[HSE06 with spin–orbit coupling] Na2SO4-V, holes (remark: The holes are so heavy that they may hop rather than move in bands, which the calculation assumes): S (900 K, doping 1e+18 cm⁻³) = 844 μV/K, S (900 K, doping 1e+19 cm⁻³) = 646 μV/K, S (900 K, doping 1e+20 cm⁻³) = 447 μV/K, S (900 K, doping 1e+21 cm⁻³) = 248 μV/K